1. monoclinic Fe<sub>3</sub>AsO<sub>6</sub> (Cm, no. 8): r2SCAN+U shear modulus 22 GPa, Young's modulus 58 GPa
2. monoclinic Fe<sub>3</sub>Sn<sub>6</sub>Ge (C2/m, no. 12), double counting: fixed, bands: r2scan, kelvin: 600: r2SCAN+DMFT at 600 K with a fixed double counting, paramagnetic paramagnet's gap by DMFT 0.0 eV, paramagnet's largest lasting local moment along one axis by DMFT 1.00 μB, largest instantaneous local moment along one axis by DMFT 1.96 μB